DFT results

formula	symmetry	functional	result
PdTcO₅	P1, no. 1	r²SCAN+rVV10	Tc–O nearest-neighbor distance 1.68 Å; Pd–O nearest-neighbor distance 1.87 Å
Cu2Te2O5Cl2	P-4	DFT (r2SCAN)	B0 28 GPa
SrCoGa	C2/m	DFT (r2SCAN)	magnetic moment 0.4 Bohr magnetons per atom
CoInSn₂Te	P4/mmm, no. 123	r²SCAN+rVV10	mean Bader basin volume V_Bader of Co 14.8 Å^3; mean Bader basin volume V_Bader of In 21.9 Å^3; mean Bader basin volume V_Bader of Sn 23.5 Å^3; mean Bader basin volume V_Bader of Te 37.4 Å^3
CaIrZnGa	C2/m	DFT (r2SCAN)	stiffness coefficient c11 106 GPa; stiffness coefficient c12 58.2 GPa; stiffness coefficient c13 52.0 GPa; stiffness coefficient c22 122 GPa; stiffness coefficient c23 63.5 GPa; stiffness coefficient c33 92.5 GPa
LaPdAgZn	R3m, no. 160	DFT (r2SCAN)	reflectance (λ = 450 nm) 44 %; reflectance (λ = 550 nm) 51 %; reflectance (λ = 633 nm) 62 %; reflectance (λ = 650 nm) 62 %
Nb₁₄MoIn	P4/mmm, no. 123	DFT (r2SCAN)	average net Bader charge per Nb atom 0.10 e; average net Bader charge per Mo atom -0.65 e; average net Bader charge per In atom -0.76 e
Mg₅Pd₂Ag	Pbam, no. 55	DFT (r2SCAN)	partial DOS of Pd 4d states at EF per eV and Pd atom 0.13; partial DOS of Ag 4d states at EF per eV and Ag atom 0.031
C₁₄H₂₄Br₃CoN₄	P1̄, no. 2	r²SCAN+rVV10 shifted to the HSE06 gap	principal refractive index at 589 nm (41° from a) 1.94; 589 nm refractive index for polarization 28° off the c-axis 2.11; RI at 589 nm (vibration direction 53° from b) 2.29
Ta₃Ag	Cmmm, no. 65	DFT (r2SCAN)	shortest Ag–Ag bond length 2.80 Å; shortest Ta–Ta bond length 2.80 Å
IrPt₃Sn₄	P2/m, no. 10	DFT (r2SCAN)	stiffness coefficient c44 29.5 GPa; stiffness coefficient c55 71.2 GPa; stiffness coefficient c66 72.3 GPa; stiffness coefficient c15 0.6 GPa; stiffness coefficient c25 2.5 GPa; stiffness coefficient c35 -1.3 GPa
CaLa2Ni4Al2	C2/m	DFT (r2SCAN)	(ρλ)_max (worst transport axis) 26.2 ×10⁻¹⁶ Ω m²
Sr₃LuRhO₆	R3̄c, no. 167	DFT (r2SCAN)	electron eff. mass (ab plane) 7.3 m0; electron effective mass along [001] 4.7 m0
Cs2KU2O7	Cmcm	r²SCAN+U	mean atomic volume 19 Å^3/atom
Sr₂PdZn₂P₃	P6₃/mmc, no. 194	DFT (r2SCAN)	DOS at the Fermi level 0.14 per eV per atom
C24H16Au2N8Pt	P-1	r²SCAN+rVV10	mean Bader basin volume V_Bader of Pt 17.9 Å^3; mean Bader basin volume V_Bader of Au 27.2 Å^3; mean Bader basin volume V_Bader of C 10.5 Å^3; mean Bader basin volume V_Bader of N 16.7 Å^3; mean Bader basin volume V_Bader of H 5.4 Å^3
Ba₂Pd₆ZnGe	C2/m, no. 12	DFT (r2SCAN)	(ρλ)_max (worst transport axis) 40.7 ×10⁻¹⁶ Ω m²
Sr₂GeBr₆	P2₁/c, no. 14	r²SCAN+rVV10	E_f -1.8 eV per atom
La₂Pt	Cmc2₁, no. 36	DFT (r2SCAN)	E_f -0.9 eV per atom
Y2RuIr3Si4	P-4m2	DFT (r2SCAN)	average net Bader charge per Y atom 1.82 e; average net Bader charge per Ru atom -0.95 e; average net Bader charge per Ir atom -2.27 e; average net Bader charge per Si atom 1.03 e
NASICON-type Na₄Fe₂(PO₄)₃	-	r²SCAN+U	average net Bader charge per Na atom 0.90 e; average net Bader charge per Fe atom 1.84 e; average net Bader charge per P atom 3.87 e; average net Bader charge per O atom -1.57 e
Cs₂InTiCl₆	Immm, no. 71	hybrid DFT (HSE06)	theoretical VBM–CBM gap 2.5 eV
CdHfTeO₆	P3̄1c, no. 163	r²SCAN + SOC	spin splitting ΔEVB 0.00 meV; linear-in-k valence-band spin-splitting parameter 0.00 eV Å; conduction-band spin splitting Δc 0.00 meV; conduction-band spin-splitting constant α 0.00 eV Å
MgAgAu₆	P6̄m2, no. 187	DFT (r2SCAN)	Ag 4d electron count per atom (filled states) 9.9; band center ε_4d − EF of occupied Ag states -4.53 eV; Au 5d electron count per atom (filled states) 9.8; band center ε_5d − EF of occupied Au states -4.49 eV